DFT results

FePd9Sn2 (space group No. 123), neutral vacant Pd site (Va_Pd) (site 3 of 4), 24 atoms per supercell | DFT (PBEsol) | average outward movement of the atoms coordinating the defect site: -0.029 Å | maximum displacement of a host atom from its unrelaxed position: 0.055 Å
Ca2RuIr3Si4 (space group No. 115), neutral vacant Ru site (Va_Ru), 40 atoms per supercell | DFT (r2SCAN) | average outward movement of the atoms coordinating the defect site: -0.072 Å | maximum displacement of a host atom from its unrelaxed position: 0.115 Å
MgZn3S2Se2 (space group Pm), neutral Mg-on-Zn antisite (site 3 of 3), 32-atom cell | DFT (r2SCAN) | average outward movement of the atoms coordinating the defect site: 0.078 Å | maximum displacement of a host atom from its unrelaxed position: 0.090 Å
Ba2MgZn3Al4 (space group No. 115), neutral vacant Ba site (Va_Ba), 30 atoms per supercell | DFT (r2SCAN) | average outward movement of the atoms coordinating the defect site: -0.059 Å | maximum displacement of a host atom from its unrelaxed position: 0.154 Å
Pb4SSeTe2 (space group R-3m), neutral Te-on-Pb antisite (next to 3 Se and 3 Te), 32-atom cell | DFT (r2SCAN) | average outward movement of the atoms coordinating the defect site: 0.099 Å | maximum displacement of a host atom from its unrelaxed position: 0.768 Å
Si3CGe2 (space group No. 20), neutral vacant Ge site (Va_Ge) (site 2 of 2), 24 atoms per supercell | DFT (r2SCAN) | average outward movement of the atoms coordinating the defect site: -0.221 Å | maximum displacement of a host atom from its unrelaxed position: 0.468 Å
Sc3InAl2N6 (space group No. 12), neutral vacant N site (Va_N) (next to 3 Al and 3 Sc), 36 atoms per supercell | DFT (r2SCAN) | average outward movement of the atoms coordinating the defect site: 0.087 Å | maximum displacement of a host atom from its unrelaxed position: 0.119 Å
Mg3Zn5Se4Te4 (space group No. 6), neutral vacant Te site (Va_Te) (site 1 of 4), 32 atoms per supercell | hybrid DFT (HSE06) | average outward movement of the atoms coordinating the defect site: -0.269 Å | maximum displacement of a host atom from its unrelaxed position: 0.965 Å
MnNi6Zn (space group No. 187), neutral vacant Ni site (Va_Ni) (site 1 of 2), 24 atoms per supercell | DFT (r2SCAN) | average outward movement of the atoms coordinating the defect site: -0.017 Å | maximum displacement of a host atom from its unrelaxed position: 0.114 Å
ScPt7 (space group Fm-3m), neutral Sc-on-Pt antisite (next to 12 Pt), 32-atom cell | DFT (r2SCAN) | average outward movement of the atoms coordinating the defect site: -0.010 Å | maximum displacement of a host atom from its unrelaxed position: 0.010 Å
CrPd4Au4 (space group No. 139), neutral Cr antisite on the Au site (Cr_Au), 27 atoms per supercell | DFT (PBEsol) (remark: not the ground state) | average outward movement of the atoms coordinating the defect site: -0.030 Å | maximum displacement of a host atom from its unrelaxed position: 0.077 Å
AuInSn (space group No. 186), neutral vacant Au site (Va_Au), 24 atoms per supercell | DFT (r2SCAN) | average outward movement of the atoms coordinating the defect site: -0.161 Å | maximum displacement of a host atom from its unrelaxed position: 0.610 Å
Ti4RhPd (space group No. 123), neutral vacant Rh site (Va_Rh), 54 atoms per supercell | DFT (r2SCAN) | average outward movement of the atoms coordinating the defect site: -0.073 Å | maximum displacement of a host atom from its unrelaxed position: 0.073 Å
MoPt6Ni5 (space group Cmmm), neutral Pt vacancy (next to 2 Mo, 6 Ni and 4 Pt), 36-atom cell | DFT (r2SCAN) | average outward movement of the atoms coordinating the defect site: -0.079 Å | maximum displacement of a host atom from its unrelaxed position: 0.111 Å
Mg5Pt4Zn4 (space group No. 2), neutral Pt antisite on the Zn site (Pt_Zn), 26 atoms per supercell | DFT (r2SCAN) | average outward movement of the atoms coordinating the defect site: -0.008 Å | maximum displacement of a host atom from its unrelaxed position: 0.216 Å
SrCaNI (space group No. 187), neutral vacant Sr site (Va_Sr), 32 atoms per supercell | DFT (r2SCAN) | average outward movement of the atoms coordinating the defect site: 0.208 Å | maximum displacement of a host atom from its unrelaxed position: 0.214 Å
VB3 (space group No. 166), neutral vacant B site (Va_B) (4-fold site), 32 atoms per supercell | DFT (r2SCAN) | average outward movement of the atoms coordinating the defect site: -0.007 Å | maximum displacement of a host atom from its unrelaxed position: 0.158 Å
SrCO3 (space group No. 44), neutral vacant O site (Va_O) (4-fold site), 30 atoms per supercell | hybrid DFT (HSE06) | average outward movement of the atoms coordinating the defect site: -0.254 Å | maximum displacement of a host atom from its unrelaxed position: 0.276 Å
Hf2TiNi4Ge4 (space group No. 71), neutral Ti antisite on the Ni site (Ti_Ni), 33 atoms per supercell | DFT (r2SCAN) | average outward movement of the atoms coordinating the defect site: 0.050 Å | maximum displacement of a host atom from its unrelaxed position: 0.183 Å
Hg3ZrSe2Cl6 (space group P21/c), neutral Hg vacancy (site 1 of 2), 24-atom cell | HSE06+D3 | average outward movement of the atoms coordinating the defect site: 0.121 Å | maximum displacement of a host atom from its unrelaxed position: 0.648 Å
MgZn2WO6 (space group R3), neutral W vacancy, 40-atom cell | DFT (r2SCAN) | average outward movement of the atoms coordinating the defect site: 0.237 Å | maximum displacement of a host atom from its unrelaxed position: 0.429 Å
ordered Mg0.5Zn0.5O (space group No. 186), neutral vacant O site (Va_O) (next to 3 Mg and 1 Zn), 32 atoms per supercell | DFT (r2SCAN) | average outward movement of the atoms coordinating the defect site: -0.066 Å | maximum displacement of a host atom from its unrelaxed position: 0.280 Å
PdFeCl4 (space group No. 82), neutral vacant Cl site (Va_Cl), 24 atoms per supercell | DFT (r2SCAN) | average outward movement of the atoms coordinating the defect site: 0.628 Å | maximum displacement of a host atom from its unrelaxed position: 1.246 Å
Sr2Au4Ga3Al (space group No. 115), neutral Ga antisite on the Au site (Ga_Au) (site 1 of 3), 30 atoms per supercell | DFT (r2SCAN) | average outward movement of the atoms coordinating the defect site: -0.003 Å | maximum displacement of a host atom from its unrelaxed position: 0.101 Å
Mg2Cd3SSe4 (space group No. 8), neutral vacant Se site (Va_Se) (site 2 of 4), 30 atoms per supercell | DFT (r2SCAN) | average outward movement of the atoms coordinating the defect site: -0.372 Å | maximum displacement of a host atom from its unrelaxed position: 0.678 Å
CdHg5STe5 (space group No. 8), neutral Te antisite on the Hg site (Te_Hg) (site 2 of 5), 36 atoms per supercell | DFT (r2SCAN) | average outward movement of the atoms coordinating the defect site: 0.159 Å | maximum displacement of a host atom from its unrelaxed position: 0.432 Å
W2Rh3Co3 (space group No. 187), neutral vacant Co site (Va_Co), 24 atoms per supercell | DFT (PBEsol) | average outward movement of the atoms coordinating the defect site: -0.004 Å | maximum displacement of a host atom from its unrelaxed position: 0.056 Å
Pd2AgCu5 (space group No. 139), neutral Ag antisite on the Cu site (Ag_Cu) (next to 2 Ag, 6 Cu and 4 Pd), 32 atoms per supercell | DFT (r2SCAN) | average outward movement of the atoms coordinating the defect site: 0.050 Å | maximum displacement of a host atom from its unrelaxed position: 0.072 Å
Ag4Cu3 (space group No. 166), neutral vacant Cu site (Va_Cu) (next to 3 Ag and 9 Cu), 28 atoms per supercell | DFT (r2SCAN) | average outward movement of the atoms coordinating the defect site: -0.029 Å | maximum displacement of a host atom from its unrelaxed position: 0.065 Å
Hf2RuZn (space group No. 123), neutral vacant Ru site (Va_Ru), 32 atoms per supercell | DFT (r2SCAN) | average outward movement of the atoms coordinating the defect site: -0.059 Å | maximum displacement of a host atom from its unrelaxed position: 0.060 Å
Pt5AlSn (space group P4/mmm), neutral Pt-on-Sn antisite, 28-atom cell | DFT (r2SCAN) | average outward movement of the atoms coordinating the defect site: -0.027 Å | maximum displacement of a host atom from its unrelaxed position: 0.052 Å
wurtzite-stannite Li2CdGeS4, neutral vacant Cd site (Va_Cd), 32 atoms per supercell | hybrid DFT (HSE06) | average outward movement of the atoms coordinating the defect site: -0.318 Å | maximum displacement of a host atom from its unrelaxed position: 0.964 Å